Calculated properties

* amorphous Si52N56H16 (a model of Si-rich SiN:H at 13 at.% H concentration), reaction Si-N + HCl → Si-Cl + H-N of one molecule with one Si-N bond, at one 1.76 Å bond picked for a low product, with the attacked Si bonded to 1 H, 2 N and 1 Si, and the leaving N to 3 Si at angles of 119° and 125° to the bond: PBE0-D3(BJ) on r²SCAN+rVV10 geometries (remark: the glass is a bond-switching model) calculated band gap E_g at Γ of the pristine host (no molecule present) 4.08 eV, calculated HOMO–LUMO gap of the reactant-complex cell at Γ 4.09 eV, calculated Γ-point electronic gap of the cell in the reaction's final state 4.18 eV
* glassy HfSiO4, reaction Hf-O + CH3OH → Hf-OCH3 + H-O of one molecule with one Hf-O bond, one representative bond of length 2.19 Å between the attacked Hf (bound to 7 O) and the departing O (bound to 1 Si and 2 Hf, at 87° and 136° to the bond): PBE0-D3(BJ) on r²SCAN+rVV10 geometries (remark: a learned potential made the glass; the attacked bond doesn't fully break) calculated gamma-point energy gap of the simulation cell at the TS geometry 6.81 eV, calculated Γ-point electronic gap of the cell in the reaction's final state 6.59 eV